Simulation summary

With r2SCAN meta-GGA, we obtain for Fe7InCN (F-43m) a Poisson's ratio (Hill average) of 0.317, a longitudinal speed of sound in a polycrystal of 6.108 km/s, a transverse speed of sound in a polycrystal of 3.160 km/s and an elastic Debye temperature of 465.7 K.
Calculations on MgYCo4 (F-43m) with SevenNet-l3i5 (machine-learned potential) yield a Poisson's ratio (Hill average) of 0.350, a longitudinal speed of sound in a polycrystal of 4.815 km/s, a transverse speed of sound in a polycrystal of 2.313 km/s and an elastic Debye temperature of 317.9 K.